Within r²SCAN, a neutral P vacancy defect in Zr<sub>5</sub>Pb<sub>3</sub>P (P6<sub>3</sub>/mcm, #193) (36-atom cell, from the pure elements) is found to have a ΔE<sub>f</sub> of 2.51 eV. Within r²SCAN+rVV10, a neutral Zr-on-Pb antisite in PbAl2ZrO6 (R3) (70-atom cell, from the pure elements) is found to have a ΔE<sub>f</sub> of -1.44 eV. Neutral O at an interstitial site in WCr<sub>4</sub> (I4/m, #87) (25-atom cell, W-rich) was studied in HSE (remark: doubtful: it includes the strain energy of another functional's geometry), where its ΔE<sub>f</sub> equals -0.40 eV. A neutral O interstitial in zinc-blende InP (F-43m) (32-atom cell, In-rich) was studied in HSE (remark: doubtful: it includes the strain energy of another functional's geometry), where its ΔE<sub>f</sub> equals -1.18 eV. A neutral C interstitial in Hf3C2Sb (P63/mmc) (36-atom cell, from the pure elements) was studied in GGA-PBEsol, where its ΔE<sub>f</sub> equals 2.17 eV. Within r²SCAN, a neutral F vacancy (site 1 of 2) in K5F4Cl (R-3m) (40-atom cell, from the pure elements) is found to have a ΔE<sub>f</sub> of 6.51 eV. Within GGA-PBEsol, a neutral Y vacancy defect (site 1 of 2) in Y<sub>2</sub>HfZrN<sub>4</sub> (P2/m, #10) (64-atom cell, from the pure elements) (remark: doubtful) is found to have a ΔE<sub>f</sub> of 3.36 eV. Neutral N at an interstitial site in MnPt<sub>5</sub>P (P4/mmm, #123) (28-atom cell, from the pure elements) was studied in WC (remark: doubtful: it includes the strain energy of another functional's geometry), where its ΔE<sub>f</sub> equals 1.95 eV.